compound; system; method; remark; lg(k_fwd/s⁻¹) at 200 °C; lg(k_fwd/s⁻¹) at 300 °C; lg(k_fwd/s⁻¹) at 400 °C; log10 γ (reaction probability per gas-phase collision with the surface, no blocking by the layer, 300 °C)
reaction Co(acac)3* → Co(CH3C(O)CHC(CH2)O)(acac)2* + H* on Co/Si-terminated CoSi(100) precovered with 10.2 H per nm²; 1.56 nm² cell, acac: acetylacetonate; harmonic transition-state theory on optB88-vdW//rev-vdW-DF2; "the same calculation in rev-vdW-DF2 missed its lab check on clean surfaces' barriers; may be too fast, as any rise to the separated fragments isn't counted"; -1.9; 0.1; 1.5; -11.3